## Zr3SiO in Cmcm
PBEsol results
G-modulus: 88 GPa
Young's modulus: 225 GPa

## Ni2ZnB in C2/m
r2SCAN+rVV10 results
G-modulus: 76 GPa
Young's modulus: 203 GPa

## Ca7BeMo8O32 in P1
r²SCAN results
G-modulus: 37 GPa
Young's modulus: 95 GPa

## HfRh3Ge2 in P63/mmc
r²SCAN results
G-modulus: 76 GPa
Young's modulus: 204 GPa

## Sr2NdTaO6 in P21/c
r²SCAN results
G-modulus: 69 GPa
Young's modulus: 178 GPa

## Zr2Al3C4 in P63/mmc
r²SCAN results
G-modulus: 163 GPa
Young's modulus: 384 GPa
observed: Zr2Al3C4 (P63mc): shear modulus = 152 GPa (ceramic), Young's modulus = 362 GPa (ceramic)

## Sr3BiP in P21/c
r2SCAN+rVV10 results
G-modulus: 18 GPa
Young's modulus: 46 GPa

## CsDyMgTe3 in Cmcm
r2SCAN+rVV10 results
G-modulus: 15 GPa
Young's modulus: 36 GPa

## Ca5UN5 in C2/m
r2SCAN+rVV10 results
G-modulus: 70 GPa
Young's modulus: 173 GPa

## MnAg20Au15 in Pmm2
r²SCAN results
G-modulus: 28 GPa
Young's modulus: 77 GPa

## Rh2Cu in P-3m1
r2SCAN+D4 results
G-modulus: 115 GPa
Young's modulus: 297 GPa

## AgPt2Se3 in P-3m1
r²SCAN results
G-modulus: 22 GPa
Young's modulus: 59 GPa